First-principles data

When spinel CdCo2O4 (element: Co) is calculated with r²SCAN+U+V (U and V by linear response), the maximum atomic moment m_max within r²SCAN+U+V is 0.00 μ_B.

We ran r²SCAN+U+V (U and V by linear response) on LiV4O5F7 (P1) (element: V) and found that its maximum atomic moment m_max within r²SCAN+U+V is 0.81 μ_B.

When MgCr2Se4 (No. 227) (element: Cr) is calculated with r²SCAN+U+V (U and V by linear response), the maximum atomic moment m_max within r²SCAN+U+V is 3.30 μ_B.